Simulation summary

Calculations on ZnSc3N2 (zinc scandium nitride) (P63/mmc, #194) with r²SCAN yield a theoretical band gap of 0.00 eV.

Calculations on SrCa3Ni4(SO4)8 (C2, #5) with r2SCAN+U yield a magnetic moment of 0.00 μB per atom.